Calculated properties

crystal & system & functional & remark & result \\
\hline
β-Si$_{3}$N$_{4}$(0001) terminated with 6.0 NH$_{2}$ and 6.0 NH groups per nm² & reaction N-Ti(NH2)2(NMe2)* + NH3 → N-Ti(NH2)3* + HNMe2 (co-reactant's ligand exchange; following N-H* + Ti(NMe2)4 → N-Ti(NMe2)3* + HNMe2 and then N-Ti(NMe2)3* + NH3 → N-Ti(NH2)(NMe2)2* + HNMe2 and then N-Ti(NH2)(NMe2)2* + NH3 → N-Ti(NH2)2(NMe2)* + HNMe2; the grafted Ti is bonded to one NH of the surface), lateral cell size 1.50 nm² & transition-state theory on HSE06-D3(BJ)//r²SCAN+rVV10 & r2SCAN+rVV10 missed its lab check on barriers & log10 of the rate of crossing the barrier in s⁻¹ (from the gas at 1 Torr, per free site, 100 °C) -4.5; log10 of the rate of crossing the barrier in s⁻¹ (from the gas at 1 Torr, per free site, 200 °C) -3.1; log10 of the rate of crossing the barrier in s⁻¹ (from the gas at 1 Torr, per free site, 300 °C) -2.1; log10 of the rate of crossing the barrier in s⁻¹ (from the gas at 1 Torr, per free site, 400 °C) -1.5; log10 of the rate constant of crossing the barrier in s⁻¹ (from the adsorbed state, 100 °C) 1.4; log10 of the rate constant of crossing the barrier in s⁻¹ (from the adsorbed state, 200 °C) 3.8 \\
NH$_{2}$/H-terminated AlN(10$\bar{1}$0), with one NH$_{2}$ per surface Al and one H per surface N & reaction N-AlMe2* + NH2 → N-AlMe(NH2)* + Me (ligand's substitution by a radical; following N-H* + AlMe3 → N-AlMe2* + CH4; the grafted Al is bonded to one N and one NH2 of the surface), lateral cell area of 0.93 nm² & transition-state theory on HSE06-D3(BJ)//r²SCAN+rVV10 & not checked against measurements & log10 of the rate of crossing the barrier in s⁻¹ (from the gas at 1 Torr, per free site, 100 °C) -8.4; log10 of the rate of crossing the barrier in s⁻¹ (from the gas at 1 Torr, per free site, 200 °C) -6.0; log10 of the rate of crossing the barrier in s⁻¹ (from the gas at 1 Torr, per free site, 300 °C) -4.5; log10 of the rate of crossing the barrier in s⁻¹ (from the gas at 1 Torr, per free site, 400 °C) -3.4; log10 of the rate constant of crossing the barrier in s⁻¹ (from the adsorbed state, 100 °C) -2.3; log10 of the rate constant of crossing the barrier in s⁻¹ (from the adsorbed state, 200 °C) 0.7 \\
OH-terminated SiO$_{2}$(101) (α-cristobalite, single silanols, 4.9 OH nm⁻²) & etch step (*O)3Si(NH2) + HCl(g) → (*O)3SiCl + NH3(g) (HCl replacing NH2), 1.63 nm² slab model & transition-state theory on r²SCAN+rVV10 & this method missed its lab check on barriers; a higher saddle may lie on the way; the saddle covers only a later part of the step & log10 of the rate of crossing the barrier in s⁻¹ (from the gas at 1 Torr, per free site, 250 °C) 2.1; log10 of the rate of crossing the barrier in s⁻¹ (from the gas at 1 Torr, per free site, 600 °C) 2.4; log10 of the rate constant of crossing the barrier in s⁻¹ (from the adsorbed state, 25 °C) -0.1; log10 of the rate constant of crossing the barrier in s⁻¹ (from the adsorbed state, 250 °C) 5.7; log10 of the rate constant of crossing the barrier in s⁻¹ (from the adsorbed state, 600 °C) 8.9 \\
clean InP(110) & reaction SiH4(g) → SiH3* + H* (dissociative adsorption; SiH3 goes to the P atom and H to the In atom) at two top atoms that face each other across a trough (bare In and bare P), 1.47 nm² cell & transition-state theory on rev-vdW-DF2//r²SCAN+rVV10 & r2SCAN+rVV10 missed its lab check on barriers & log10 of the rate of crossing the barrier in s⁻¹ (from the gas at 1 Torr, per free site, 400 °C) 1.0; log10 of the rate of crossing the barrier in s⁻¹ (from the gas at 1 Torr, per free site, 550 °C) 1.2; log10 of the rate of crossing the barrier in s⁻¹ (from the gas at 1 Torr, per free site, 700 °C) 1.4; log10 of the rate constant of crossing the barrier in s⁻¹ (from the adsorbed state, 400 °C) 7.7; log10 of the rate constant of crossing the barrier in s⁻¹ (from the adsorbed state, 550 °C) 8.2; log10 of the rate constant of crossing the barrier in s⁻¹ (from the adsorbed state, 700 °C) 8.6 \\
H-terminated Si(001)-(2×1) with nonrebonded SB steps & reaction SnH4(g) + H* → SnH3* + H2(g) (exchange with a surface group; the molecule's Sn atom gives one of its own H atoms to the leaving group, and takes the surface's) at a surface Si atom at a step's edge, lateral cell area of 4.73 nm² & transition-state theory on ωB97M-V//r²SCAN+rVV10 & not checked against measurements & log10 of the rate of crossing the barrier in s⁻¹ (from the gas at 1 Torr, per free site, 400 °C) -10.3; log10 of the rate of crossing the barrier in s⁻¹ (from the gas at 1 Torr, per free site, 600 °C) -6.8; log10 of the rate of crossing the barrier in s⁻¹ (from the gas at 1 Torr, per free site, 800 °C) -4.6; log10 of the rate of crossing the barrier in s⁻¹ (from the gas at 1 Torr, per free site, 1000 °C) -3.0; log10 of the rate constant of crossing the barrier in s⁻¹ (from the adsorbed state, 400 °C) -2.9; log10 of the rate constant of crossing the barrier in s⁻¹ (from the adsorbed state, 600 °C) 0.9 \\
hydroxylated α-Al$_{2}$O$_{3}$(0001) with 15.3 bridging OH per nm² & reaction O-H* + AsCl3 → O-AsCl2* + HCl (first ligand exchange), lateral cell size 1.37 nm² & transition-state theory on rev-vdW-DF2//r²SCAN+rVV10 & r2SCAN+rVV10 missed its lab check on barriers & log10 of the rate of crossing the barrier in s⁻¹ (from the gas at 1 Torr, per free site, 300 °C) 4.0; log10 of the rate of crossing the barrier in s⁻¹ (from the gas at 1 Torr, per free site, 400 °C) 3.5; log10 of the rate constant of crossing the barrier in s⁻¹ (from the adsorbed state, 100 °C) 7.5; log10 of the rate constant of crossing the barrier in s⁻¹ (from the adsorbed state, 200 °C) 8.5; log10 of the rate constant of crossing the barrier in s⁻¹ (from the adsorbed state, 300 °C) 9.1; log10 of the rate constant of crossing the barrier in s⁻¹ (from the adsorbed state, 400 °C) 9.5 \\
clean GaAs(001)-c(4×4)β & reaction SbH3(g) → SbH2* + H* (dissociative adsorption) at the two atoms of one dimer (bare As and bare As), the dimer is the middle one of its block, 1.28 nm² cell & transition-state theory on RPBE//r²SCAN+rVV10 & r2SCAN+rVV10 missed its lab check on barriers & log10 of the rate of crossing the barrier in s⁻¹ (from the gas at 1 Torr, per free site, 400 °C) -8.0; log10 of the rate of crossing the barrier in s⁻¹ (from the gas at 1 Torr, per free site, 550 °C) -5.9; log10 of the rate of crossing the barrier in s⁻¹ (from the gas at 1 Torr, per free site, 700 °C) -4.5 \\
clean Ge(111)-2×2 with adatoms & reaction Si3H8(g) → Si2H5* + SiH3* (dissociative adsorption; Si2H5 goes to the Ge rest atom and SiH3 to the Ge adatom) at an adatom and the nearest rest atom (bare Ge and bare Ge), 1.66 nm² cell & transition-state theory on RPBE//r²SCAN+rVV10 & r2SCAN+rVV10 missed its lab check on barriers & log10 of the rate of crossing the barrier in s⁻¹ (from the gas at 1 Torr, per free site, 300 °C) -9.6; log10 of the rate of crossing the barrier in s⁻¹ (from the gas at 1 Torr, per free site, 400 °C) -8.0; log10 of the rate of crossing the barrier in s⁻¹ (from the gas at 1 Torr, per free site, 500 °C) -6.9 \\
hydroxylated HfO$_{2}$ (monoclinic) ($\bar{1}$11), 2.3 terminal + 2.3 bridging OH/nm^2 & reaction Co(CO)3(NO) → Co(CO)2(NO)* + CO (neutral ligand's displacement), lateral cell area of 1.31 nm² & transition-state theory on rev-vdW-DF2//r²SCAN+rVV10 & not checked against measurements; a higher saddle may lie on the way; the products lie above the transition state & log10 of the rate of crossing the barrier in s⁻¹ (from the gas at 1 Torr, per free site, 100 °C) -5.9; log10 of the rate of crossing the barrier in s⁻¹ (from the gas at 1 Torr, per free site, 200 °C) -4.5; log10 of the rate of crossing the barrier in s⁻¹ (from the gas at 1 Torr, per free site, 300 °C) -3.6; log10 of the rate of crossing the barrier in s⁻¹ (from the gas at 1 Torr, per free site, 400 °C) -2.9 \\
clean GaN(10$\bar{1}$0) surface & etch step CCl4(g) → CCl3 (on 2 Ga) + Cl (on 1 Ga), where the CCl3 is held only through its Cl, with no bond from its C to the surface (CCl4 breaking its C-Cl bond), 0.99 nm² slab model & transition-state theory on r²SCAN+rVV10 & not checked against measurements; a structure isn't fully relaxed; the path was followed in a higher electronic state & log10 of the rate of crossing the barrier in s⁻¹ (from the gas at 1 Torr, per free site, 600 °C) 4.2; log10 of the rate constant of crossing the barrier in s⁻¹ (from the adsorbed state, 25 °C) 6.1; log10 of the rate constant of crossing the barrier in s⁻¹ (from the adsorbed state, 250 °C) 9.0; log10 of the rate constant of crossing the barrier in s⁻¹ (from the adsorbed state, 600 °C) 10.5 \\
hydroxylated bixbyite In$_{2}$O$_{3}$(111) (3.4 bridging OH nm⁻²) & reaction O-Ga(NMe2)2* + H2O → O-Ga(NMe2)(OH)* + HNMe2 (co-reactant's ligand exchange; following O-H* + Ga(NMe2)3 → O-Ga(NMe2)2* + HNMe2; the grafted Ga is bonded to two O of the surface), lateral cell area of 1.78 nm² & transition-state theory on RPBE//r²SCAN+rVV10 & r2SCAN+rVV10 missed its lab check on barriers; a higher saddle may lie on the way; the barrier may be largely the molecule's release from another site & log10 of the rate of crossing the barrier in s⁻¹ (from the gas at 1 Torr, per free site, 300 °C) -4.8; log10 of the rate of crossing the barrier in s⁻¹ (from the gas at 1 Torr, per free site, 400 °C) -3.7; log10 of the rate constant of crossing the barrier in s⁻¹ (from the adsorbed state, 100 °C) -4.9; log10 of the rate constant of crossing the barrier in s⁻¹ (from the adsorbed state, 200 °C) -1.1; log10 of the rate constant of crossing the barrier in s⁻¹ (from the adsorbed state, 300 °C) 1.5; log10 of the rate constant of crossing the barrier in s⁻¹ (from the adsorbed state, 400 °C) 3.2 \\
bare zinc-blende ZnS(110) & etch step CH3F(g) → CH3 (on 1 S) + F (on 1 Zn) (CH3F breaking its C-F bond), 1.22 nm² cell & transition-state theory on HSE06-D3(BJ)//r²SCAN+rVV10 & not checked against measurements & log10 of the rate of crossing the barrier in s⁻¹ (from the gas at 1 Torr, per free site, 25 °C) -13.7; log10 of the rate of crossing the barrier in s⁻¹ (from the gas at 1 Torr, per free site, 250 °C) -7.1; log10 of the rate of crossing the barrier in s⁻¹ (from the gas at 1 Torr, per free site, 600 °C) -3.3; log10 of the rate constant of crossing the barrier in s⁻¹ (from the adsorbed state, 25 °C) -9.9; log10 of the rate constant of crossing the barrier in s⁻¹ (from the adsorbed state, 250 °C) -0.9; log10 of the rate constant of crossing the barrier in s⁻¹ (from the adsorbed state, 600 °C) 4.0 \\